Compound  Space group  System  Functional  Remark  Result
In-Ga-Zn oxide (amorphous, 4:1:1 metal atomic ratio)  -  O atom (bonded to 1 In and 2 Zn; 3.66 Å from the defect) at an O vacancy holding one H (charge +1; as H on metal; the missing O was bonded to 2 In, 1 Ga and 1 Zn; nearest metals Ga at 1.9 Å, In at 2.3 Å, Zn at 2.5 Å, In at 2.7 Å and In at 3.9 Å)  r2SCAN  such values missed their lab check; a learned potential made the glass  nuclear quadrupole coupling constant C_Q of ¹⁷O 5.22 MHz; asymmetry parameter η of the electric field gradient tensor 0.28
BN  F-43m  interstitial N, charge 0, D2 but nearly D2d symmetry, local vibrational mode: the highest of 2, mainly a stretch of N-N  r2SCAN  -  kinetic energy distribution (KED) fraction for the N atom in the defect 0.49; squared amplitude of the normalized mass-weighted eigenvector on one N atom at a distance of 1.27 Å from the defect N 0.49; vibration angle of the defect's N atom from a ⟨100⟩ direction 0 °
In-Ga-O in the amorphous phase (In:Ga at. ratio 1:5)  -  O atom (neighbours Ga at 1.91 Å (which has 5 O), Ga at 2.02 Å (5 O), In at 2.05 Å (6 O), In at 2.23 Å (6 O)), defect-free, melt-quenched sample 3, broadened by 1 eV, energy scale aligned to the experimental peak of ZnO  r2SCAN with a full core hole  not checked against measurements; a learned potential made the glass  O K-edge absorption intensity at the top of peak 1 of 3 (as a cross section) 1.07 Mb; maximum cross-section σ_max of O K-edge absorption peak 2 of 3 0.73 Mb; absolute height of the 3rd of 3 oxygen K-edge absorption peaks 0.90 Mb
Ge(001)-2×1 surface without adsorbates  -  band of the wag of BH2 bonded to two Ge (one mode per cell) at the reacting site after the step BH3(g) → BH2* + H* (at the two atoms of one dimer (bare Ge and bare Ge)), 2.6 nm² surface cell  rev-vdW-DF2  other bonds also changed, which the equation doesn't show; the product may have lower forms  harmonic vibrational wavenumber ν̃ 726 1/cm
amorphous In-Zn oxide (In:Zn = 1:2)  -  O atom (bonded to 4 Zn; 3.32 Å from the defect) at an O vacancy holding one H (charge -1; as H on metal; the missing O was bonded to 3 Zn; nearest metals Zn at 1.7 Å, Zn at 1.7 Å, Zn at 2.8 Å, Zn at 3.1 Å and In at 3.1 Å)  r2SCAN  not checked against measurements; a learned potential made the glass; it may ionize in a larger cell; metals trap two of the electrons, and in HSE06 such forms are almost never as stable as charge +1; includes a lasting rearrangement of the glass; without the cell's charged background, about 0.2 eV higher per unit of positive charge; with the core hole its sign may differ  initial-state ΔBE(O 1s) vs. the O mean in the defect-free film -0.38 eV; initial-state O 1s core-level binding energy shift relative to the same atom in the defect-free structure -0.28 eV
In-Ga-Zn oxide (amorphous, 3:2:1 metal atomic ratio)  -  In atom (bonded to 5 O; to 6 O without the defect; 2.42 Å from the defect) at an O vacancy (charge 0; the missing O was bonded to 1 In, 1 Ga and 2 Zn; nearest metals Ga at 1.7 Å, Zn at 2.0 Å, In at 2.4 Å, Zn at 2.5 Å and Ga at 3.2 Å)  r2SCAN  such values missed their lab check, which had only other elements; a learned potential made the glass  C_Q(¹¹⁵In) -151 MHz; asymmetry parameter η of the electric field gradient tensor 0.77
α-cristobalite SiO2(101) with 4.9 single silanols per nm²  -  band of the bend of OH bonded to Ge (the higher in wavenumber of 2 such; one mode per cell) at the reacting site after the step Ge-O-H* + Hf(NMe2)4 → Ge-O-Hf(NMe2)3* + HNMe2 (earlier: GeCl4 binds at O-H and loses Cl as HCl, then H2O replaces the grafted group's Cl with OH, releasing HCl (three times)), 1.6 nm² cell  PBEsol  such values missed their lab check in r2SCAN+rVV10; the product may have lower forms  harmonic vibrational wavenumber ν̃ 1342 1/cm
bare (110) surface of RuAl  -  ordered monolayer of the phosphonic acid C12H24F3O3P (R-PO(OH)2 → RPO3H* + ½ H2, R = 12,12,12-trifluorododecyl), packing density 3.99 molecules/nm², 1 per supercell  r2SCAN+rVV10 on rev-vdW-DF2 geometries  this kind of calculation missed its lab check; r2SCAN+rVV10's magnetism here may be an artefact; such changes were mostly too negative  ΔΦ -0.19 eV
bare (100) surface of TiN  -  ordered monolayer of the amine C4H11N (R-NH2 → RNH2*, R = butyl), packing density 3.2 molecules/nm², 2 per supercell  BEEF-vdW on rev-vdW-DF2 geometries  not checked against measurements  reaction energy per molecule relative to the uncoated surface and gas-phase molecules (negative = favorable) -0.84 eV; work function of the surface without the monolayer 3.15 eV
ordered In0.5Al0.5P  P-4m2, tetragonal  C_{In} defect  r2SCAN  -  nearest-neighbour distance d_NN of C (neighbour: P), charge +1 1.99 Å; carbon displacement from the lattice site in the +1 charge state 0.01 Å; nearest-neighbour distance d_NN of C (neighbour: P), charge 0 1.86 Å; carbon displacement from the lattice site in the 0 charge state 0.59 Å; nearest-neighbour distance d_NN of C (neighbour: P), charge -1 1.83 Å; carbon displacement from the lattice site in the -1 charge state 0.84 Å
Cu at the Σ5 (310)[001] symmetric tilt grain boundary in fcc Ir  -  1.07 solutes per nm² of boundary  RPBE  the same calculation in r2SCAN missed its lab check  segregation energy at the most stable site, relative to the most stable site in bulk Ir (negative = bound) -0.28 eV
Si2N2O with an amorphous structure  -  reaction Si-N + CH3OH → Si-OCH3 + H-N of one molecule with one Si-N bond, lowest among the bonds of this kind examined  r2SCAN on r2SCAN+rVV10 geometries  barely checked against measurements; a learned potential made the glass; probably about 0.2 eV too low, to judge by coupled cluster on molecules; the attacked bond doesn't fully break  E(TS) − E(free molecule) − E(empty glass) 1.42 eV
lone Ru adatom on stepped Ag(111) at the B step (triangular microfacet)  -  -  transition-state theory on PBEsol with r2SCAN+rVV10's prefactor  the same calculation in r2SCAN+rVV10 missed its lab check on barriers; the adatom is metastable, as it's lower once it enters or rearranges the surface; the prefactor is assumed, and may be tenfold off; only a scale, as the barrier is under 3 kT  step-edge exchange rate per path for adatom descent at 25 °C 1.5e+12 s⁻¹; step-edge exchange rate per path for adatom descent at 100 °C 1.6e+12 s⁻¹; step-edge exchange rate per path for adatom descent at 250 °C 1.6e+12 s⁻¹; step-edge exchange rate per path for adatom descent at 400 °C 1.6e+12 s⁻¹
the reaction SiH3Cl* → SiH3* + Cl* on Si-terminated tetragonal MoSi2(112) precovered with 6.5 Br per nm²  -  1.24 nm² cell  harmonic transition-state theory on optB88-vdW//rev-vdW-DF2  the same calculation in rev-vdW-DF2 missed its lab check on clean surfaces' barriers; the surface itself rearranges; the layer rearranges into a higher form than its reference, and a lower one may exist; the layer has a lower arrangement that the search missed; the barrier may be too high, as the path starts above the reactants' lowest state  common logarithm of the rate constant of the back reaction in s⁻¹ per site, at 300 °C and unit coverages -4.7
hydroxylated monoclinic HfO2(-111) with 2.3×10¹⁴ cm⁻² terminal and 2.3×10¹⁴ cm⁻² bridging OH groups  -  reaction O-H* + VO(OiPr)3 → O-VO(OiPr)2* + iPrOH (first ligand exchange), 1.31 nm² supercell  r2SCAN+rVV10  not checked against measurements; includes a rearrangement after desorption  desorption energy of the gas-phase product -0.20 eV
bare zinc-blende ZnS(110)  -  O atom (bonded to S and Zn of the surface; O-surface S 1.51 Å, O-surface Zn 1.96 Å; one of 2 alike) of reacted O3 (split into 3 × O (on S and Zn)), areal coverage of 0.82 per square nanometer  HSE06 ΔSCF on r2SCAN+rVV10 geometries  not checked against measurements; other products may be lower  ΔBE(O 1s) vs. O bonded to O in O3(g) -5.24 eV
amorphous In-Ga-Zn oxide (In:Ga:Zn = 10:1:1)  -  O atom (bonded to 4 In; to 3 In without the defect; 3.32 Å from the defect) at an O vacancy holding one H (charge +1; as H on metal; the missing O was bonded to 2 In and 1 Ga; nearest metals Ga at 2.0 Å, In at 2.3 Å, In at 2.7 Å, Zn at 3.7 Å and Ga at 3.8 Å)  r2SCAN  such values missed their lab check; a learned potential made the glass  nuclear quadrupole coupling constant C_Q of ¹⁷O 5.55 MHz; asymmetry parameter η of the electric field gradient tensor 0.69
stibnite Sb2S3  Pnma, orthorhombic  Li_{Sb} defect, at the 4c position, 6 × S at ⟨d⟩ = 2.84 Å  r2SCAN+rVV10  -  nearest-neighbour distance d_NN of Li (neighbour: S), charge 0 2.45 Å; lithium displacement from the lattice site in the 0 charge state 0.38 Å; nearest-neighbour distance d_NN of Li (neighbour: S), charge -2 2.47 Å; lithium displacement from the lattice site in the -2 charge state 0.54 Å
otherwise H-passivated Si(001)-2×1 surface  -  reaction Si2Cl6(g) → SiCl3* + SiCl3* (dissociative adsorption) at neighbouring atoms of two dimers in one row (bare Si and bare Si), 2.36 nm² supercell  rev-vdW-DF2//r2SCAN+rVV10  not checked against measurements  overall reaction energy, from the separated reactants to the product -2.97 eV
a-InGaZnO4 surface at a coverage of 6.9 OH/nm²  -  band of the O-H stretch of OH bonded to Ga (2 modes per cell) at the reacting site before the step O-H* + O-AlCl2* → (O)2AlCl* + HCl (earlier: AlCl3 monomer binds at O-H and loses Cl as HCl), 1.2 nm² surface cell  PBEsol  one small patch, and a learned potential made the glass; other bonds also changed, which the equation doesn't show  average length of the bonds undergoing the stretching vibration 0.973 Å
ZB InP  -  H_{i}-Mg_{In} complex, charge 0, C3v symmetry, local vibrational mode: the 8th highest of 8, 2-fold degenerate, in a phonon gap  r2SCAN  the cell may be too small  mode kinetic energy fraction on the 3rd-largest contributor of 6 nearby In atoms 0.06; modal KE fraction (nearby In, 4th highest value of 6) 0.05; modal KE fraction (nearby In, 5th highest value of 6) 0.04; modal KE fraction (nearby In, 6th highest value of 6) 0.04; kinetic energy distribution (KED) fraction for the H atom in the defect 0.02
outward C diffusion at Mo(100)  -  1.3 carbon atoms per square nanometer, reaching the best surface site from the best buried site no deeper than 2.15 Å  rev-vdW-DF2 + harmonic transition-state theory  this method missed its lab check  log10 k (k in s⁻¹) at 200 °C -9.4; log10 k (k in s⁻¹) at 300 °C -5.5; log10 k (k in s⁻¹) at 400 °C -2.7
beta-Si3N4  -  Zn_{Si} defect, charge-neutral, N↑ − N↓ = 2  r2SCAN  the force constants are rough; sensitive to a small gap between the defect's levels  Zn–N bond-stretching stiffness for each of the 2 N atoms closest to Zn 11.7 eV/Å²; k_stretch(Zn–N) for the 3rd nearest N 8.3 eV/Å²; Zn–N stretching force constant for the 4th nearest N atom 7.6 eV/Å²
a shorted capacitor of polar (Pca21) HfO2 (111) between Ru(0001) electrodes  -  6 cation planes thick, hcp Ru strained to fit the film, abrupt single-domain model, polarization counted from cubic fluorite, with 1 O added for each outermost cation at its top interface, polarized away from the top interface, at the interface that the polarization points away from  r2SCAN+rVV10  not checked against measurements; the film reconstructed here  interfacial O–Ru contact density (O in the film, Ru in the electrode) 33.4 per nm²; shortest distance from a film oxygen atom to an electrode ruthenium atom 1.99 Å; ⟨d⟩ of O(film)–Ru(electrode) contacts 2.04 Å; interfacial Hf–Ru contact density (Hf in the film, Ru in the electrode) 11.1 per nm²; shortest distance from a film hafnium atom to an electrode ruthenium atom 3.59 Å; ⟨d⟩ of Hf(film)–Ru(electrode) contacts 3.75 Å
ferroelectric Pca2_1 Hf0.5Zr0.5O2(001) film sandwiched between Ta-terminated TaN(111) electrodes under short-circuit conditions  -  8 cation planes thick, ordered alloy, rock-salt TaN strained to fit the film, abrupt single-domain model, polarization counted from cubic fluorite, with 1/2 O added for each outermost cation at its top interface, at the top electrode  r2SCAN+rVV10  this method missed its lab check; an electrode reconstructed; includes any change in the interface's bonding  change in electron barrier height on polarisation reversal (pointing away from the electrode minus towards it) -0.39 eV; effective electrode screening length (λ_eff) -0.028 Å
reaction Ru(EtCp)2* → Ru(cyclo[C(CH2CH3)CCHCHCH])(EtCp)* + H* on Ru(10-15) precovered with 5.9 CO per nm²  -  supercell area of 1.69 nm²  r2SCAN+rVV10//rev-vdW-DF2  the same calculation in rev-vdW-DF2 missed its lab check on clean surfaces' barriers; an adsorbate's ring lies on the surface, and has nearly left its metal; the barrier may be too low, as DFT didn't follow the whole path  barrier height from the adsorbed reactant to the transition state 0.17 eV
In-Ga-Zn oxide (amorphous, 2:1:3 metal atomic ratio)  -  Zn atom (bonded to 4 O; 2.31 Å from the defect) at interstitial H (charge -1; as a hydroxyl; nearest metals Zn at 2.3 Å, Zn at 2.3 Å, Zn at 2.5 Å, Zn at 2.6 Å and Zn at 2.8 Å)  r2SCAN  such values missed their lab check; a learned potential made the glass; metals trap two of the electrons, and in HSE06 such forms are almost never as stable as charge +1; includes a lasting rearrangement of the glass  ⁶⁷Zn quadrupole coupling constant (C_Q) -22.6 MHz; asymmetry parameter η of the electric field gradient tensor 0.75
Si–O bond cleavage in SiF3-OSiH3 (a cluster model of SiO2) by F⁻ in aqueous solution  -  2 extra explicit H2O, [etchant] = 1 M, associative pathway  PBE0-D3(BJ)/SMD//B3LYP-D4  this method missed its lab check; no saddle was found, so a constrained structure stands in for it  Gibbs energy of activation Δ‡G for TS1 measured from the isolated reactants (formation of the Si-F bond, 25 °C) 28.2 kJ/mol
oxygen-vacancy–hydrogen complex near the interface of Al2O3-capped GaN(0001)  -  4.8 Å into amorphous Al2O3 from interface 1 (Ga face, (0001), of GaN)  r2SCAN  one site in one model; not checked against measurements  hydrogen binding energy relative to the interstitial 5.1 Å inside amorphous Al2O3, with the Fermi level at the GaN conduction band minimum (positive if bound) 0.44 eV
RuSi  Pm-3m, cubic  Rh diffusion via vacancies, occupying the Si lattice site, associated with a missing Si atom  r2SCAN  this method missed its lab check; an upper bound  diffusion activation energy at constant vacancy concentration 2.30 eV
α-Al2O3  R-3c, rhombohedral  V_{O}-Ca_{Al} complex, charge +2, spin 1/2, about C1 symmetry, nucleus: Ca with 8 O at 2.10 to 2.79 Å, part of the defect, 2.78 Å from the atom with the most spin  PBEsol on HSE06 geometries  the isotropic part lacks core polarization  isotropic ⁴³Ca hyperfine coupling a 1.64 MHz; anisotropic ⁴³Ca hyperfine constant b (A∥ = a + 2b) -0.15 MHz
lone Cu adatom on stepped Ti(0001) at the B step (triangular microfacet)  -  -  transition-state theory on RPBE with PBEsol's prefactor  the same calculation in r2SCAN+rVV10 missed its lab check on barriers; only a scale, as the barrier is under 3 kT  intralayer hop rate per path on the terrace, 25 °C 3.5e+11 s⁻¹; intralayer hop rate per path on the terrace, 100 °C 4.8e+11 s⁻¹; intralayer hop rate per path on the terrace, 250 °C 6.9e+11 s⁻¹; intralayer hop rate per path on the terrace, 400 °C 8.5e+11 s⁻¹